Calculated properties

compound	space group	system	theory	remark	result
a single Sb adatom on bare AlN(10-10)	-	-	rev-vdW-DF2	not checked against measurements	adsorption energy from the free atom (negative if bound) -2.379 eV
hydroxylated (0001) surface of wurtzite ZnO with 5.6 bridging OH groups per nm²	-	surface Zn atom (bonded to 3 O, and to O of the adsorbate; 1.4 Å below the adsorbate-free surface's top heavy atom) beside the adsorbed product of the step O-GaMe2* + H2O → O-GaMe(OH)* + CH4 (earlier: GaMe3 binds at O-H and loses Me as CH4), surface coverage 0.92 nm⁻²	r2SCAN+rVV10	the slab has an unscreened polarization field; the product may have lower forms	shortest bond length Zn-O 1.93 Å; longest bond length Zn-O 1.97 Å; bond length Zn-O (to the adsorbate) 2.01 Å
cubic ruthenium monosilicide	Pm3̄m, cubic	Fe dissolved, Δμi ≤ 0 and vacancy E_f ≥ 0 as the only bounds on the rich limits, no limits from other compounds	optB86b-vdW on r2SCAN geometries	not checked against measurements	equilibrium activation energy of diffusion as an interstitial, from its most stable site (Ru-rich) 5.63 eV; equilibrium activation energy of diffusion as an interstitial, from its most stable site (Si-rich) 6.23 eV
sapphire (aluminium oxide)	-	C_O-N_O associate, charge +1, C1 symmetry, local vibrational mode: the only one, mainly a stretch of N-C	HSE06 at r2SCAN's lattice	its lab check passed, but had no case like this; the ground state's spin is unsure	harmonic wavenumber 1280 cm-1
complex of a Zn vacancy and added H near the a-HfO₂/a-InGaZn₄O₇ heterointerface	-	2.2 angstroms inside the InGaZn₄O₇ (amorphous) from interface 1	HISS	one site in one model; the defect moves or rebonds away from this site; includes a wider rearrangement of the stack; a lower state of another sort isn't counted; the passivant doesn't stay bonded at the defect; not checked against measurements	binding energy (positive if bound) relative to a free H atom (charge +1 before and after) 4.29 eV
H interstitial in an amorphous In-Nb mixed oxide (In:Nb = 5:1 by moles of metal)	-	mean across sites, EF at CBM, reservoir ½H₂	hybrid DFT (HSE06)	a learned potential made the glass; not checked against measurements; single trapped electrons weren't searched, and may be lower in hybrids; some of its traps are shallow in r2SCAN, and may ionise in a larger cell	formation energy (charge -1) 0.34 eV
otherwise clean Si(001)-(2×1) with a Ge top layer	-	reaction GeCl3* → GeCl2* + Cl* (decomposition of an adsorbed fragment; the group's Cl moves to a surface Ge atom that is two bonds from its site, and its Ge atom bonds to a surface Ge atom that is two bonds from its site) at the two atoms of one dimer (Ge-GeCl3 and Ge-Cl), cell cross-section 2.36 nm² parallel to the surface	rev-vdW-DF2//r2SCAN+rVV10	r2SCAN+rVV10 missed its lab check on barriers; a state with two lone dangling bonds may have a lower, spin-polarized form; may be too high, as neighbouring dimers tilt alike at a saddle	activation barrier 0.53 eV; reverse barrier 0.46 eV
pair of identically oriented GaSe monolayers stacked as AbbA BccB	-	under a normal load of 2 GPa, stacking sequence read from the bottom, uppercase = anion	r2SCAN+rVV10	not checked against measurements	interlayer spacing between the facing atomic planes 3.012 Å; electrostatic potential step (vacuum above minus below) -32.9 mV; interlayer shear mode of rigid layers 19.0 cm-1; interlayer breathing mode of rigid layers 36.1 cm-1; mean electrostatic potential at the upper layer's atoms minus the lower's -34.0 mV; electron transfer from the lower layer to the upper 1.35 ×10¹² cm⁻²